monoclinic Ge5Si9 in No. 5, -0.8% isotropic strain within the (001) plane
functional: DFT (PBE)
lattice parameter a: 12.36 Å
length of lattice vector b: 5.527 Å
unit-cell parameter c: 8.852 Å
crystal density: 3.417 g/cm3
average nearest-neighbor distance: 2.386 Å
shortest center-to-vertex distance in the Si coordination polyhedron: 2.364 Å

monoclinic Mo3HfN4 in No. 10, [001]–[010] shear strain: +4.5%
functional: MS2
theoretical bandgap energy: 0.00 eV